Calculated properties

Na2NiGa6Al20O41 (C2/m) by DFT (r2SCAN) => bulk modulus 169 GPa
SrTeSe$_{3}$ (P2$_{1}$2$_{1}$2$_{1}$, #19) by G0W0@r2SCAN (with r2SCAN's spin-orbit coupling added) => computed least direct gap by G0W0 with spin-orbit coupling 1.44 eV, computed excess of the least direct gap over the band gap by G0W0 with spin-orbit coupling 0.32 eV